Calculations on the Li-Mn pair (LiGa–MnGa) in GaN (charge +1, spin 1/2, about Cs symmetry, nucleus: Ga with 4 N at 1.92 to 2.03 Å, 3.2 Å from the atom with the most spin, mean of 2 alike) with r2SCAN on HSE06 geometries (remark: the ground state is unsure; may not be the lowest state of this charge; may be spin-contaminated; the isotropic part lacks core polarization; in a test radical the isotropic part was over 25% off the all-electron value) yield an isotropic ⁶⁹Ga hyperfine coupling a of 57.0 MHz and an axial ⁶⁹Ga hyperfine coupling b (A∥ = a + 2b) of 4.50 MHz.